{"formula": "Pca21 Hf0.5Zr0.5O2 with S replacing 1.56% of the anions", "case": "zero pressure, one Hf16Zr16O63S SQS", "xc": "r2SCAN+rVV10", "remark": "not checked against measurements", "lattice constant a [Å]": 5.267, "lattice constant b [Å]": 5.059, "lattice constant c [Å]": 5.070}
{"formula": "α-cristobalite SiO2(101) with a surface OCH3 density of 4.9 nm⁻²", "case": "surface O atom (bonded to C and Si, and to Al of the adsorbate; 0.9 Å below the adsorbate-free surface's top heavy atom) beside reacted AlMe3 (split into C2H6Al (on O) and C2H6 (with CH3 from the slab, with no bond to the surface)), areal coverage of 0.61 per square nanometer", "xc": "r2SCAN ΔSCF on r2SCAN+rVV10 geometries", "remark": "its lab check passed, but had no case like this; other products may be lower", "core-level O 1s binding energy (from the vacuum level of the adsorbate-free surface, calibrated to one measured line) [eV]": 538.26, "core-level O 1s binding-energy shift (relative to the substrate's own line) [eV]": 1.41, "initial-state part of the O 1s shift (relative to the substrate's own line) [eV]": 1.43, "final-state (screening) part of the O 1s shift (relative to the substrate's own line) [eV]": -0.02}
{"formula": "aqueous Si-N scission with HF as the etching species (SiF3-NHBH2 cluster for SiBN)", "case": "3 additional explicit water molecules, 1 M etchant, associative mechanism", "xc": "PBE0-D3(BJ)/SMD//B3LYP-D4", "remark": "this method missed its lab check; the change with temperature is unreliable; ωB97M-V's Si-N barriers are far below those from measured etch rates", "log10 of the Eyring rate per bond in s⁻¹ (80 °C, 1 mol/L of etchant)": 5.1}
{"formula": "amorphous indium gallium tin oxide (In:Ga:Sn = 1:1:1 in atomic ratio) with interstitial hydrogen", "case": "+1 charge state, hydroxyl O coordinated to Ga (2.01 Å), Sn (2.19 Å) and In (2.47 Å), H 1.88 Å from its second-nearest O", "xc": "DFT-r2SCAN", "remark": "a learned potential made the glass; this method's wavenumbers just missed their lab check", "harmonic O-H stretch wavenumber [cm-1]": 3398, "O-H bond length [Å]": 0.983, "Bader charge of H [e]": 0.61}
{"formula": "CuAl2", "sg": "I4/mcm", "case": "Ca on Cu's site, rich limits set by the pure elements or spontaneous vacancies, ignoring other compounds", "xc": "DFT-r2SCAN", "remark": "not checked against measurements", "solution energy (Cu-rich, Ca from bulk Ca) [eV]": 3.28, "solution energy (Al-rich, Ca from bulk Ca) [eV]": 2.79}
{"formula": "cubic diamond (C)", "case": "complex of a substitutional Be dopant and a substitutional O dopant (BeC–OC), charge -1, spin 1/2, about Cs symmetry, nucleus: O with 2 C at 1.45 Å and 1 Be at 1.62 Å, part of the defect, 2.07 Å from the atom with the most spin", "xc": "r2SCAN on HSE06 geometries", "net spin on the atom (in its Voronoi cell) [electrons]": 0.094}
{"formula": "m-HfO2", "case": "complex of Ca replacing Hf and Ta replacing Hf (CaHf–TaHf), ground-state configuration in each charge state", "xc": "DD-r2SCAN", "remark": "the pair may not be bound; not checked against measurements", "transition level above valence band (-2/-3) [eV]": 6.13, "pressure coefficient of the transition level's height above the valence band (-2/-3) [meV/GPa]": 35, "pressure coefficient of the transition level's depth below the conduction band (-2/-3) [meV/GPa]": -27}
{"formula": "a single Co adatom at a B step (with a triangular microfacet) of Pd(111)", "xc": "RPBE", "remark": "the adatom is metastable, as it's lower once it enters or rearranges the surface; the slab's magnetism may be an artefact", "energy at the step's foot relative to the terrace [eV]": -0.702}
{"formula": "m-ZrO2", "case": "Rh replacing Zr (RhZr), charge +2, spin 3/2, about C1 symmetry, nucleus: Zr with 7 O at 2.03 to 2.29 Å, 3.8 Å from the atom with the most spin", "xc": "PBEsol on HSE06 geometries", "remark": "a lower, rearranged state exists", "net spin on the atom (in its Voronoi cell) [electrons]": -0.008}
{"formula": "the gas-phase dissociation PCl2(hmds)⁻ → PCl(hmds)⁻ + Cl", "case": "hmds: bis(trimethylsilyl)amido", "xc": "ωB97M-V//ωB97X-D3(BJ)", "remark": "not checked against measurements", "dissociation energy at 0 K [eV]": 3.13}
{"formula": "adsorbed Co monomer on a pseudomorphic Pd double layer on Ru(0001)", "xc": "r2SCAN+rVV10", "remark": "the added element's arrangement is assumed", "distance to the nearest Pd atom (at the easiest hop's saddle) [Å]": 2.35, "height above the clean surface's outermost atom (at the easiest hop's saddle) [Å]": 1.81, "Bader charge (at the easiest hop's saddle) [e]": 0.53, "magnitude of its Hirshfeld spin moment (at the easiest hop's saddle) [μB]": 2.55}
{"formula": "antipolar Pbca phase of HfO2 with Be substituted on 3.12% of the cation sites and 1.56% of the O sites vacant for charge compensation", "case": "in-plane lattice fixed to the polar phase's (111) plane at 0% biaxial strain, most stable orientation of this phase, one Hf31BeO63 special quasirandom structure", "xc": "HSE06 on r2SCAN+rVV10 geometries", "remark": "not checked against measurements", "theoretical band gap (counting any defect levels) [eV]": 5.30}
{"formula": "4H-SiC", "sg": "P63mc", "case": "complex of Mg replacing Si and the F interstitial (Mg_Si–F_i), 4H polytype, charge 0, Cs symmetry, local vibrational mode: the 5th highest of 6, mostly of atoms other than the defect's F and Mg, in a phonon gap", "xc": "DFT-r2SCAN", "remark": "its lab check passed, but had no case like this", "isotope shift of the harmonic wavenumber (¹³C in place of ¹²C at a C 2.29 Å from the defect's Mg) [cm-1]": -18.6}
{"formula": "reaction Ru(chd)(CO)* → Ru(chd)* + CO* on Ru/Si-terminated CsCl-type RuSi(110) precovered with 14.4 Si per nm²", "case": "0.97 nm² cell, chd: 1,3-cyclohexadiene", "xc": "RPBE//rev-vdW-DF2", "remark": "the saddle has no imaginary mode on a rigid slab", "energy of the transition state less that on the clean surface, both relative to the gas [eV]": 0.23}
{"formula": "Si2CN4", "sg": "Aea2", "case": "Cu replacing Si (CuSi)", "xc": "r2SCAN with HSE06 band edges", "remark": "the carriers may be the host's own; a charge may not be stable; this method missed its lab check", "lowest stable charge [e]": -3}
{"formula": "near-interface oxygen interstitial in SiO2/4H-SiC(1-100)", "case": "0.1 Å into amorphous SiO2 from interface 2, bonded to 1 C + 2 Si at charge +2 and to 2 Si at charge -2", "xc": "DFT-r2SCAN", "remark": "one site in one model; one charge is only metastable; its rebonding leaves an atom further out short of a bond; its depth differs with its charge; the same calculation in HSE06 missed its lab check", "transition level above valence band of 4H-SiC (0/-1) [eV]": 2.74}
{"formula": "H-capped In0.5Ga0.5P(001)-2×2", "case": "reaction SiH4(g) + H* → SiH3* + H2(g) (exchange with a surface group; the molecule's H atom bonds to the surface group's H atom, and the rest of the molecule stays on the surface) at a surface P atom, one H per dimer, 1.28 nm² cell", "xc": "transition-state theory on RPBE//r2SCAN+rVV10", "remark": "not checked against measurements; one random arrangement of the alloy", "log10 of the rate of crossing the barrier in s⁻¹ (from the gas at 1 Torr, per free site, 400 °C)": -7.0, "log10 of the rate of crossing the barrier in s⁻¹ (from the gas at 1 Torr, per free site, 550 °C)": -5.1, "log10 of the rate of crossing the barrier in s⁻¹ (from the gas at 1 Torr, per free site, 700 °C)": -3.7}
{"formula": "product complex of the vapor-phase ligand redistribution Al(CH3)2Cl + SiH2I2 → Al(CH3)ClI + SiH2ICH3", "case": "2S+1 = 1", "xc": "ωB97X-D3(BJ)", "entropy at 298 K and 1 bar relative to the separated reactants [J/(mol K)]": -172.5, "Al-I distance (additional bond between the two reactants) [Å]": 2.76, "Al-I Mayer bond order (additional bond between the two reactants)": 0.46, "total Hirshfeld charge on the first reactant's atoms [e]": -0.10}
{"formula": "Si(100)-2×1 surface saturated with H–Si–Si–OH dimers, all oriented the same way within a row", "case": "N atom (in C12H31MoN4; bonded to 2 C and Mo; accepting an H bond from O) of reacted Mo(NtBu)2(NMe2)2 (turned into C12H31MoN4 (with H from the slab, on O)), areal coverage of 0.42 per square nanometer", "xc": "PBEsol ΔSCF on r2SCAN+rVV10 geometries", "remark": "not checked against measurements; the surface is metastable, as it has a lower form; other products may be lower", "core-level N 1s binding-energy shift (relative to N bonded to 2 C and Mo in gaseous Mo(NtBu)2(NMe2)2) [eV]": -0.75}
{"formula": "amorphous indium zinc oxide with an atomic In:Zn ratio of 1:5", "case": "H atom (neighbours Zn at 1.67 Å (which has 3 O), In at 2.22 Å (4 O); nearest O at 2.82 and 2.96 Å) at an O vacancy holding one H (charge 0; as H on metal; the missing O was bonded to 2 In and 1 Zn; nearest metals Zn at 2.0 Å, In at 2.1 Å, In at 2.6 Å, Zn at 2.8 Å and Zn at 3.0 Å)", "xc": "HSE06 on r2SCAN geometries", "remark": "not checked against measurements; a learned potential made the glass; it may ionize in a larger cell; this form is never the stable one in HSE06", "isotropic ¹H hyperfine coupling [MHz]": 126, "principal ¹H hyperfine value (smallest in size) [MHz]": 120, "principal ¹H hyperfine value (middle in size) [MHz]": 122, "principal ¹H hyperfine value (largest in size) [MHz]": 136}
{"formula": "pristine W(110)", "case": "ordered monolayer of the phosphonic acid C11H23O3P (R-PO(OH)2 → RPO3H* + ½ H2, R = undec-10-enyl)", "xc": "optB88-vdW on rev-vdW-DF2 geometries", "remark": "not checked against measurements; a small difference, which magnifies errors", "reaction energy per added molecule (on going from 3.54 to 4.04 per nm², negative if favourable) [eV]": -4.1, "reaction energy per added molecule (on going from 4.04 to 4.72 per nm², negative if favourable) [eV]": -5.2}
{"formula": "a-InGaZnO (In:Ga:Zn = 3:2:1)", "case": "In atom (neighbours O at 2.08, 2.10, 2.15, 2.15 and 2.18 Å; nearest metal Ga at 3.05 Å; 4.96 Å from the defect) at an O vacancy holding one H (charge 0; as H on metal; the missing O was bonded to 1 In, 1 Ga and 2 Zn; nearest metals Zn at 1.9 Å, Ga at 1.9 Å, Zn at 2.4 Å, In at 2.4 Å and Ga at 2.6 Å)", "xc": "HSE06 on r2SCAN geometries", "remark": "not checked against measurements; a learned potential made the glass; this method's Ga and In couplings were 30 to 70% too small in two measured radicals; the isotropic part lacks core polarization; this form is never the stable one in HSE06", "isotropic ¹¹⁵In hyperfine coupling [MHz]": 21.1, "principal ¹¹⁵In hyperfine value (smallest in size) [MHz]": 19.3, "principal ¹¹⁵In hyperfine value (middle in size) [MHz]": 19.8, "principal ¹¹⁵In hyperfine value (largest in size) [MHz]": 24.3}
{"formula": "ordered In0.25Al0.75P", "sg": "P-43m", "case": "Ni replacing In (NiIn), ordered alloy", "xc": "r2SCAN with HSE06 band edges", "remark": "less sure for a partly filled d or f shell; a charge may not be stable; the host's gap may be too narrow; this method missed its lab check", "transition level above valence band (-1/-2) [eV]": 2.17, "transition level below conduction band (-1/-2) [eV]": 0.24}
{"formula": "adsorbed antimony cluster of 5 atoms on clean InP(110)", "case": "best structure from the search, no reaction with the substrate", "xc": "rev-vdW-DF2", "remark": "the same calculation in r2SCAN+rVV10 missed its lab check", "binding energy per atom against isolated adatoms (positive if bound) [eV]": 0.71, "energy to detach one atom as an isolated adatom [eV]": 0.47, "binding energy per atom against free atoms (positive if bound) [eV]": 2.89, "energy to split into adsorbed clusters of 3 and 2 atoms [eV]": 1.40}
{"formula": "PtCl2(CO)2·CH3C(O)OH adduct preceding gas-phase protolysis to Pt(CH3C(O)O)Cl(CO)2 and HCl", "case": "2S+1 = 1", "xc": "r2SCAN-D4//ωB97X-D3(BJ)", "remark": "not checked against measurements", "enthalpy at 298 K relative to the separated reactants [kJ/mol]": -35.8}
{"formula": "Zn_Cu substitutional defect at the coincidence interface of θ-CuAl2(001) terminated by Al and two graphene layers", "case": "1 solute atom/1.08 nm², supercell matching 3:20 surface cells, rotation θ = 15°, ε(graphene) = 3.5%, -0.4%", "xc": "r2SCAN+rVV10", "remark": "not checked against measurements; an idealized interface, with no sites tried inside the graphene", "segregation energy from a substitutional site in bulk CuAl2 (negative if bound) (most stable site) [eV]": -0.08}
{"formula": "Ge4Se3S", "sg": "P-1", "case": "vanadium (V, which isn't a vacancy) on Ge's site, an ordered alloy, on the 2i site with 1 S + 2 Se neighbours at a mean 2.53 Å, in the growth that favours it most, with chemical potentials relative to the elements of -2.26 eV for V and 0 eV for Ge", "xc": "r2SCAN+rVV10 with HSE06 band edges", "remark": "the defect may not keep this charge in a larger cell; not checked against measurements", "formation energy with Fermi level at valence band top (charge -1) [eV]": 2.95}
{"formula": "a-InGaZnO (In:Ga:Zn = 2:1:3)", "case": "Zn atom (bonded to 4 O; 2.46 Å from the defect) at an O vacancy holding two H (charge +2; as one H on metal and a hydroxyl; the missing O was bonded to 3 In and 1 Zn; nearest metals In at 2.1 Å, In at 2.1 Å, Zn at 2.5 Å, In at 2.6 Å and Zn at 3.2 Å)", "xc": "LAK on r2SCAN geometries", "remark": "such values missed their lab check; a learned potential made the glass; the sign means little, as η is near 1", "quadrupole coupling C_Q of ⁶⁷Zn [MHz]": 19.3}
{"formula": "Si2N2O", "sg": "Cmc21", "case": "B replacing Si (BSi), total spin moment of 1 μB in the 0 charge state and 0 μB in the -1 charge state", "xc": "DFT-HSE06", "remark": "such energies were too low in their lab check", "vertical emission energy if radiative (electron capture at charge 0) [eV]": 4.46, "vertical photoionization energy (electron release from charge -1) [eV]": 6.24, "vertical emission energy if radiative (hole capture at charge -1) [eV]": 0.35, "vertical photoionization energy (hole release from charge 0) [eV]": 2.14}
{"formula": "reaction 12 Al(CH3)2Cl(g) + ScBr3(g) → Al3Sc(s) + 6 Al(CH3)Cl2(g) + 3 AlBr(g) + 18 CH3(g)", "xc": "CCSD(T) with measured sublimation enthalpies and rev-vdW-DF2's formation energy of the solid", "reaction enthalpy at 298 K [eV]": 35.20}
{"formula": "Ru2Al3", "sg": "I4/mmm", "case": "vacancy-mediated migration of vanadium, on the Ru sublattice, in a pair with one Ru vacancy", "xc": "DFT-r2SCAN", "remark": "not checked against measurements", "solute-vacancy binding energy (positive if they attract) [eV]": 0.14}
{"formula": "clean β-Mo2N-structure W2N(001), tetragonal phase", "case": "ordered monolayer of the thiol C18H38S (R-SH → RS* + ½ H2, R = octadecyl), 5.46 molecules/nm², 1 per cell", "xc": "r2SCAN+rVV10 on rev-vdW-DF2 geometries", "remark": "not checked against measurements", "work function of the uncoated surface [eV]": 3.92}